Computed values

[DFT (PBEsol)] amorphous SiO2 with 4.1 OH per nm², band of the C-C stretch of CH2 bonded to C and Si (mixed with the C-C stretch of CH3 bonded to C; one mode per cell) at the reacting site after the step O-H* + Si(nPr)Cl3 → O-Si(nPr)Cl2* + HCl, 1.5 nm² cell (remark: one small patch, and a learned potential made the glass; the product may have lower forms): mean length of the stretching bonds = 1.531 Å
[DFT (PBEsol)] amorphous Si3N4 slab bearing 4.3 NH2 and 4.3 NH per square nanometer of surface, band of the C-H stretch of CH3 bonded to N (the highest in wavenumber of 3 such; 2 modes per cell) at the reacting site after the step N-H* + Hf(NMe2)4 → N-Hf(NMe2)3* + HNMe2, in-plane cell area of 1.2 nm² (remark: one small patch, and a learned potential made the glass; the product may have lower forms): mean length of the stretching bonds = 1.104 Å
[r2SCAN+rVV10] hydrogen-terminated silicon (100)-(2×1) with one hydrogen atom at each end of every dimer, band of the antisymmetric C-H stretch of CH3 bonded to C (12 modes per cell) at the reacting site after the step Si-H* + Mo(NtBu)2(NMe2)2 → Si-Mo(NtBu)2(NMe2)* + HNMe2, in-plane cell area of 1.2 nm² (remark: the product may have lower forms): mean length of the stretching bonds = 1.093 Å, Cartesian force constant between the bond's two atoms (along the bond) = 29.9 eV/Å²